Calculated properties

DFT-PBEsol run on PbSnSSe (space group #8), neutral S_{Sn} defect (site 1 of 2), 36-atom host supercell, chemical potentials taken from the elemental phases (remark: doubtful) finished: energy of formation = 1.7 eV